Computed values

| Crystal | System | Method | Remark | Potential energy of interaction with the atoms 2 Å apart [eV] | Potential energy of interaction with the atoms 2.2 Å apart [eV] | Potential energy of interaction with the atoms 2.4 Å apart [eV] |
|---|---|---|---|---|---|---|
| free pair of neutral palladium and bismuth atoms | ΔE = E_pair − ΣE_atom, lowest electronic state identified | scalar-relativistic MP2 | not checked against measurements; lacks spin-orbit coupling, which matters here | 0.996 | -0.826 | -1.478 |